At the r2SCAN on r2SCAN+rVV10 geometries level, a surface Ta atom (bonded to 10 Ta, and to F of the adsorbate; 0.1 Å above the adsorbate-free surface's top heavy atom; one of 5 alike) beside reacted SF6 (split into FS (on Ta) and 5 × F (on Ta)) on clean Ta(110) (surface coverage 0.81 nm⁻²) (remark: other products may be lower) shows a ground-state partial charge on Ta from Bader analysis of 0.12 e, a Bader charge on Ta in the core-hole state, including the charge of the hole of -0.57 e and a range of initial-state Ta 4f7/2 core-level shifts among like atoms (max − min) of 0.36 eV. According to r2SCAN on r2SCAN+rVV10 geometries, a surface Ta atom (bonded to 5 N, and to O of the adsorbate; 0.6 Å below the adsorbate-free surface's top heavy atom; one of 2 alike) beside intact adsorbed EtCOOH on clean cubic TaN(100) in a distorted geometry (surface coverage 0.65 nm⁻²) (remark: the thin slab distorts; the surface is metastable, as it has a lower form; at best metastable, as a reacted form is lower) has a ground-state partial charge on Ta from Bader analysis of 1.78 e, a Bader charge on Ta in the core-hole state, including the charge of the hole of 1.28 e and a range of initial-state Ta 4f7/2 core-level shifts among like atoms (max − min) of 0.08 eV.